First-principles data

At the DFT (PBEsol) level, a (110) thin film of Zr2MnRh intermetallic (thickness ≈ 11 Å, Ti substituted for the outermost Mn) shows a DOS near EF (about ±0.2 eV) of 0.945 states/eV per atom, a spin polarization P close to the Fermi level of 15.30 % and a largest single-site spin moment (m_max) of 0.768 μ_B.
At the HSE06 hybrid DFT level, hexagonal yttrium hafnium cobalt arsenide YHfCoAs2(11-20) (space group P63mc, no. 186) (film thickness 8.0 Å) shows a calculated minimum direct energy gap of 0.550 eV.
At the HSE03 level, a neutral Sc-on-Ge antisite in ScCoNiGe2 (space group I-4m2) (25-atom cell) shows a DOS near EF (about ±0.4 eV) of 0.363 states/eV per atom, a spin polarization P close to the Fermi level of 4.83 %, a total magnetic moment per cell of 7.458 μ_B and a largest single-site spin moment (m_max) of 1.652 μ_B.
At the r2SCAN meta-GGA level, rhombohedral Zr2Nb2CN3 (space group R3m, no. 160) shows a DOS near EF (about ±0.2 eV) of 0.316 states/eV per atom.
According to DFT (PBEsol), tetragonal yttrium rhodium germanide YRh4Ge2(001) (space group P42/mnm, no. 136) (film thickness 7.7 Å) has a calculated E_gap of 0.00 eV.
At the r2SCAN+D3(BJ) level, neutral V_{Se} (site 3 of 3) in trigonal hafnium tin selenide HfSn2Se6 (space group P-3m1, no. 164) (calculated in a cell of 36 atoms) shows a mean outward relaxation of the nearest neighbours around the defect of 0.023 Å and a maximum atomic displacement in the host lattice of 0.623 Å.
At the MACE-MPA-0 (machine-learned potential) level, orthorhombic scandium manganese lead silicide Sc2Mn2PbSi (space group Imma, no. 74) shows a volume per atom of 18.9 Å³ per atom.
At the MACE-MPA-0 (machine-learned potential) level, monoclinic Ba2Au6AgZn intermetallic (space group C2/m, no. 12) (remark: doubtful) shows a minimum optical phonon frequency ω_min at the Γ point (imaginary modes negative) of 25.29 cm⁻¹.